Calculated properties

- TiSi₂ (space group Fddd, No. 70), unsupported 0.87-nm-thick nanosheet with (111) faces, made, axes labelled so that a is shortest and c longest, 14-layer slab, both surfaces Si-terminated, cut plane 0.28 Å above the next Si layer, 4.4 F atoms/nm² in an ordered overlayer on the upper surface: DFT-r2SCAN (remark: not checked against measurements; for the clean film: partly reconstructed from the ideal cut) E_ads per F atom (vs. ½ F₂, negative = exothermic, ZPE excluded) -4.08 eV